- fcc Cu Σ17(410)[001] STGB with a solute Bi atom, one solute atom per 0.79 nm²: r2SCAN (remark: this method missed its lab check) segregation energy from a substitutional site in bulk Cu (negative if bound) (most stable site) -1.74 eV